| Formula | Case | Functional | Remark | Isotropic N-14 hyperfine coupling of the atom with the most spin (charge state -2) [MHz] |
|---|---|---|---|---|
| Al-vacancy defect near the interface between Al2O3 and Al0.25Ga0.75N(0001) | 0.8-Å depth in Al0.25Ga0.75N relative to interface 1, (0001) (Ga-polar) Al0.25Ga0.75N face adjoining Al2O3, bonded to 3 N plus 1 O atoms | HSE06 hybrid DFT | one site in one model; this method missed its lab check | 30.8 |